Relaxed structures from a DFT study of the gas-phase abstraction Pt(CH3)2(CO)2 + CH3 → Pt(CH2)(CH3)(CO)2 + CH4

They can include metastable forms and fragments. Learned potentials proposed many of the starting structures.

The reactants' complex (5 C, 9 H, 2 O and 1 Pt atoms, doublet), relaxed in ωB97X-D3(BJ):
17
pbc="F F F"
Pt -0.099 0.661 0.178
C 1.284 -0.483 1.246
H 2.183 0.125 1.441
H 0.895 -0.842 2.211
H 1.583 -1.358 0.653
C 1.114 0.196 -1.457
H 1.23 -0.894 -1.532
H 2.11 0.64 -1.303
H 0.72 0.562 -2.418
C -0.948 1.108 1.896
O -1.414 1.3 2.914
C -1.133 1.849 -1.001
O -1.709 2.49 -1.741
C -1.321 -1.128 -0.222
H -1.314 -1.29 -1.307
H -0.837 -1.962 0.302
H -2.345 -0.974 0.144
